Calculated properties

Crystal  Case  Theory  Remark  Gibbs free energy of the product complex relative to the separated reactants at 25 °C [kJ mol⁻¹]
aqueous cleavage of the Si-O bond of Si(CH2NH2)(OH)2-OSiH3 (a cluster model of a low-k film or a silane's monolayer) by water (helped by H3PO4)  associative pathway, 3 additional explicit waters, etchant concentration 1 mol/L  r2SCAN-D4/SMD//B3LYP-D4  this method missed its lab check  -21.9
the aqueous cleavage of the B-O bond of B(OH)2-OSi(OH)3 (a cluster model of borosilicate glass) by HF  4 further explicit waters, etchant at 1 mol/L, associative path  ωB97M-V/SMD//B3LYP-D4  this method missed its lab check  16.6
aqueous cleavage of the Al-O bond of Al(OH)2(H2O)-OSi(OH)3 (a cluster model of a silicate of Al) by two HF  reactants plus 3 explicit H2O, preformed etchant complex conc. 1 M, incoming group attaches to the metal first  r2SCAN-D4/SMD//B3LYP-D4  this method missed its lab check; includes the metal's uptake of water; the metal may hold too few waters; forms with a further bridge, which can be much lower, were left out  -89.9
breaking of the Si-Ge bond in a cluster model of SiGe, SiH2(GeH3)-GeH3, on reaction with HF in the aqueous phase  1 extra explicit H2O, etchant concentration 1 mol/L, stepwise via adduct  ωB97M-V/SMD//B3LYP-D4  this method missed its lab check; a structure keeps a stray imaginary mode  -49.2
the aqueous cleavage of the Mo-O bond of MoO2(OH)-OMoO2OH (a cluster model of MoO3) by HF2⁻  3 further explicit waters, etchant at 1 mol/L, a path on which the metal first binds the new group  LC-ωPBE-D3(BJ)/SMD//B3LYP-D4  this method missed its lab check; includes the metal's uptake of water; the metal may hold too few waters; forms with a further bridge, which can be much lower, were left out  -32.4
SiH(GeH3)(OH)-GeH3 + HF2⁻ + NH4⁺ reaction (aqueous, Si-Ge cleavage, SiGe cluster model)  reactants plus 3 explicit H2O, preformed etchant complex conc. 1 M, associative mechanism  ωB97M-V/SMD//B3LYP-D4  this method missed its lab check  -90.7
the aqueous oxidation of the Ge-Si bond of Ge(SiH3)3-SiH3 (a cluster model of SiGe) by H2O2 with NH3  3 further explicit waters, etchant at 1 mol/L, its parts already together, multistep oxidation  LC-ωPBE-D3(BJ)/SMD//B3LYP-D4  this method missed its lab check  -364.6
NH3-facilitated water attack on cluster-modeled SiGe (Ge(OH)3-SiH3) with Ge-Si bond rupture in an aqueous medium  associative pathway, 3 additional explicit waters, etchant concentration 1 mol/L  r2SCAN-D4/SMD//B3LYP-D4  this method missed its lab check  3.8
Si(CH3)(OH)2–OH + HF·H3O⁺ (aqueous Si–O cleavage, low-k OSG cluster model)  reactants plus 3 explicit H2O, preformed etchant complex conc. 1 M, associative mechanism  DLPNO-CCSD(T)/CBS//B3LYP-D4 plus ωB97M-V/SMD solvation  this method missed its lab check  -14.7
attack of aqueous F⁻, accompanied by NH4⁺, on SiCN (modeled by the Si(CH2SiH3)(OH)2-NHSiH3 cluster) with rupture of the Si–N bond  reactants plus 3 explicit H2O, preformed etchant complex conc. 1 M, associative mechanism  PBE0-D3(BJ)/SMD//B3LYP-D4  this method missed its lab check  -10.5
Ge-Ge bond oxidation of GeH(OH)2-GeH3 (germanium cluster model) by H2O2 with HF in aqueous solution  1 mol dm⁻³ preassociated etchant, 3 further water molecules treated explicitly, oxidation in more than one elementary step  r2SCAN-D4/SMD//B3LYP-D4  this method missed its lab check  -364.1
OH⁻-induced splitting of Si(GeH3)(OH)2-GeH3 (SiGe model cluster) at its Si–Ge bond under aqueous conditions  1 extra explicit H2O, etchant concentration 1 mol/L, stepwise via adduct  ωB97M-V/SMD//B3LYP-D4  this method missed its lab check; with so few waters the separated reactants lie too high, so the etchant seems too reactive  -122.3